First-principles data

Formula, Symmetry, Theory, V/N [A^3/atom]
GaAlNa2SSe3, #1, MACE-MPA-0 (machine-learned potential), 25.9
ZnCd5S4TeSe, #6, PET-MAD-S 1.6 (machine-learned potential), 26.3